Simulation summary

K3La2SmTe6 (C2/m); hybrid DFT (HSE06) (remark: 4f levels left out); calculated band gap 2.10 eV
La2Y3Sn4 (P2_1/c); DFT (r2SCAN); calculated band gap 0.00 eV